Calculated properties

an isolated system of one neutral argon atom and one neutral palladium atom (lowest electronic state found, head-on collision, by centre-of-mass energy) was studied in scalar-relativistic ωB97M-V (remark: not checked against measurements), where its distance of closest approach (at 1000 eV) equals 0.572 Å and its distance of closest approach (at 3000 eV) equals 0.3899 Å.
Within scalar-relativistic Hartree-Fock, an isolated system of one neutral cobalt atom and one neutral lead atom (lowest electronic state found, head-on collision, by centre-of-mass energy) (remark: not checked against measurements) is found to have a distance of closest approach (at 1000 eV) of 0.665 Å and a distance of closest approach (at 3000 eV) of 0.4867 Å.
an isolated system of one neutral yttrium atom and one neutral tin atom (lowest electronic state found, head-on collision, by centre-of-mass energy) was studied in scalar-relativistic PBE0 (remark: not checked against measurements), where its distance of closest approach (at 1 eV) equals 2.148 Å, its distance of closest approach (at 3 eV) equals 2.021 Å, its distance of closest approach (at 10 eV) equals 1.791 Å, its distance of closest approach (at 30 eV) equals 1.527 Å, its distance of closest approach (at 100 eV) equals 1.213 Å and its distance of closest approach (at 300 eV) equals 0.941 Å.
Within scalar-relativistic Hartree-Fock, an isolated system of one neutral indium atom and one neutral xenon atom (lowest electronic state found, head-on collision, by centre-of-mass energy) (remark: not checked against measurements) is found to have a distance of closest approach (at 1000 eV) of 0.742 Å and a distance of closest approach (at 3000 eV) of 0.532 Å.
Within scalar-relativistic LDA, an isolated system of one neutral selenium atom and one neutral krypton atom (lowest electronic state found, head-on collision, by centre-of-mass energy) (remark: not checked against measurements) is found to have a distance of closest approach (at 1000 eV) of 0.615 Å and a distance of closest approach (at 3000 eV) of 0.4304 Å.
an isolated system of one neutral copper atom and one neutral tin atom (lowest electronic state found, head-on collision, by centre-of-mass energy) was studied in scalar-relativistic r²SCAN (remark: not checked against measurements), where its distance of closest approach (at 1000 eV) equals 0.625 Å and its distance of closest approach (at 3000 eV) equals 0.4516 Å.
an isolated system of one neutral krypton atom and one neutral silver atom (lowest electronic state found, head-on collision, by centre-of-mass energy) was studied in scalar-relativistic Hartree-Fock (remark: not checked against measurements), where its distance of closest approach (at 1 eV) equals 2.463 Å, its distance of closest approach (at 3 eV) equals 2.091 Å, its distance of closest approach (at 10 eV) equals 1.745 Å, its distance of closest approach (at 30 eV) equals 1.453 Å, its distance of closest approach (at 100 eV) equals 1.154 Å and its distance of closest approach (at 300 eV) equals 0.913 Å.
an isolated system of one neutral nickel atom and one neutral lutetium atom (lowest electronic state found, head-on collision, by centre-of-mass energy) was studied in scalar-relativistic PBE0 (remark: not checked against measurements), where its distance of closest approach (at 1000 eV) equals 0.638 Å and its distance of closest approach (at 3000 eV) equals 0.4649 Å.
an isolated pair of neutral Ag and Hf atoms (lowest electronic state found, head-on collision, by centre-of-mass energy) was studied in scalar-relativistic LDA (remark: not checked against measurements; lacks spin-orbit coupling, which matters here), where its distance of closest approach (at 1 eV) equals 1.955 Å, its distance of closest approach (at 3 eV) equals 1.853 Å, its distance of closest approach (at 10 eV) equals 1.663 Å, its distance of closest approach (at 30 eV) equals 1.441 Å and its distance of closest approach (at 100 eV) equals 1.181 Å.
an isolated system of one neutral vanadium atom and one neutral bismuth atom (lowest electronic state found, head-on collision, by centre-of-mass energy) was studied in scalar-relativistic LDA (remark: not checked against measurements), where its distance of closest approach (at 300 eV) equals 0.897 Å, its distance of closest approach (at 1000 eV) equals 0.655 Å and its distance of closest approach (at 3000 eV) equals 0.470 Å.
Within scalar-relativistic LDA, an isolated pair of neutral V atoms (lowest electronic state found, head-on collision, by centre-of-mass energy) (remark: not checked against measurements) is found to have a distance of closest approach (at 1 eV) of 1.326 Å, a distance of closest approach (at 3 eV) of 1.289 Å, a distance of closest approach (at 10 eV) of 1.202 Å, a distance of closest approach (at 30 eV) of 1.067 Å, a distance of closest approach (at 100 eV) of 0.870 Å and a distance of closest approach (at 300 eV) of 0.686 Å.
an isolated system of one neutral calcium atom and one neutral indium atom (lowest electronic state found, head-on collision, by centre-of-mass energy) was studied in scalar-relativistic MP2 (remark: not checked against measurements), where its distance of closest approach (at 1000 eV) equals 0.600 Å and its distance of closest approach (at 3000 eV) equals 0.4084 Å.
an isolated system of one neutral iron atom and one neutral tellurium atom (lowest electronic state found, head-on collision, by centre-of-mass energy) was studied in scalar-relativistic MP2 (remark: not checked against measurements), where its distance of closest approach (at 3000 eV) equals 0.4443 Å.
an isolated system of one neutral silicon atom and one neutral cesium atom (lowest electronic state found, head-on collision, by centre-of-mass energy) was studied in scalar-relativistic PBE0 (remark: not checked against measurements), where its distance of closest approach (at 1 eV) equals 2.228 Å, its distance of closest approach (at 3 eV) equals 2.023 Å, its distance of closest approach (at 10 eV) equals 1.737 Å, its distance of closest approach (at 30 eV) equals 1.452 Å, its distance of closest approach (at 100 eV) equals 1.118 Å and its distance of closest approach (at 300 eV) equals 0.818 Å.
Within scalar-relativistic r²SCAN, an isolated system of one neutral neon atom and one neutral selenium atom (lowest electronic state found, head-on collision, by centre-of-mass energy) (remark: not checked against measurements) is found to have a distance of closest approach (at 1000 eV) of 0.4399 Å and a distance of closest approach (at 3000 eV) of 0.2888 Å.
an isolated system of one neutral lithium atom and one neutral germanium atom (lowest electronic state found, head-on collision, by centre-of-mass energy) was studied in scalar-relativistic PBE0 (remark: not checked against measurements), where its distance of closest approach (at 1 eV) equals 1.648 Å, its distance of closest approach (at 3 eV) equals 1.502 Å, its distance of closest approach (at 10 eV) equals 1.200 Å, its distance of closest approach (at 30 eV) equals 0.910 Å, its distance of closest approach (at 100 eV) equals 0.654 Å and its distance of closest approach (at 300 eV) equals 0.450 Å.
Within scalar-relativistic CCSD(T), an isolated pair of neutral F and Sn atoms (lowest electronic state found, head-on collision, by centre-of-mass energy) (remark: not checked against measurements) is found to have a distance of closest approach (at 1 eV) of 1.472 Å, a distance of closest approach (at 3 eV) of 1.427 Å, a distance of closest approach (at 10 eV) of 1.320 Å, a distance of closest approach (at 30 eV) of 1.163 Å, a distance of closest approach (at 100 eV) of 0.936 Å and a distance of closest approach (at 300 eV) of 0.700 Å.
Within scalar-relativistic PBE0, an isolated system of one neutral calcium atom and one neutral tin atom (lowest electronic state found, head-on collision, by centre-of-mass energy) (remark: not checked against measurements) is found to have a distance of closest approach (at 1 eV) of 2.257 Å, a distance of closest approach (at 3 eV) of 2.071 Å, a distance of closest approach (at 10 eV) of 1.744 Å, a distance of closest approach (at 30 eV) of 1.446 Å, a distance of closest approach (at 100 eV) of 1.126 Å and a distance of closest approach (at 300 eV) of 0.845 Å.
an isolated system of one neutral molybdenum atom and one neutral tin atom (lowest electronic state found, head-on collision, by centre-of-mass energy) was studied in scalar-relativistic LDA (remark: not checked against measurements), where its distance of closest approach (at 1 eV) equals 1.963 Å, its distance of closest approach (at 3 eV) equals 1.880 Å, its distance of closest approach (at 10 eV) equals 1.712 Å, its distance of closest approach (at 30 eV) equals 1.492 Å, its distance of closest approach (at 100 eV) equals 1.203 Å and its distance of closest approach (at 300 eV) equals 0.942 Å.
an isolated pair of neutral C and Fe atoms (lowest electronic state found, head-on collision, by centre-of-mass energy) was studied in scalar-relativistic LDA (remark: not checked against measurements), where its distance of closest approach (at 1000 eV) equals 0.3342 Å and its distance of closest approach (at 3000 eV) equals 0.2073 Å.
an isolated system of one neutral chromium atom and one neutral iodine atom (lowest electronic state found, head-on collision, by centre-of-mass energy) was studied in scalar-relativistic LDA (remark: not checked against measurements), where its distance of closest approach (at 1000 eV) equals 0.615 Å and its distance of closest approach (at 3000 eV) equals 0.4371 Å.
Within scalar-relativistic r²SCAN, an isolated system of one neutral scandium atom and one neutral cobalt atom (lowest electronic state found, head-on collision, by centre-of-mass energy) (remark: not checked against measurements; r2SCAN's free Co atom has a configuration that isn't the lowest in CCSD(T)) is found to have a distance of closest approach (at 1 eV) of 1.409 Å, a distance of closest approach (at 3 eV) of 1.357 Å, a distance of closest approach (at 10 eV) of 1.247 Å, a distance of closest approach (at 30 eV) of 1.094 Å and a distance of closest approach (at 100 eV) of 0.883 Å.
an isolated system of one neutral tellurium atom and one neutral bismuth atom (lowest electronic state found, head-on collision, by centre-of-mass energy) was studied in scalar-relativistic MP2 (remark: not checked against measurements; lacks spin-orbit coupling, which matters here), where its distance of closest approach (at 1 eV) equals 2.114 Å, its distance of closest approach (at 3 eV) equals 2.028 Å, its distance of closest approach (at 10 eV) equals 1.849 Å, its distance of closest approach (at 30 eV) equals 1.612 Å and its distance of closest approach (at 100 eV) equals 1.316 Å.
Within scalar-relativistic r²SCAN, an isolated pair of neutral Be and Mg atoms (lowest electronic state found, head-on collision, by centre-of-mass energy) (remark: not checked against measurements) is found to have a distance of closest approach (at 1 eV) of 2.036 Å, a distance of closest approach (at 3 eV) of 1.703 Å, a distance of closest approach (at 10 eV) of 1.262 Å, a distance of closest approach (at 30 eV) of 0.879 Å, a distance of closest approach (at 100 eV) of 0.603 Å and a distance of closest approach (at 300 eV) of 0.4044 Å.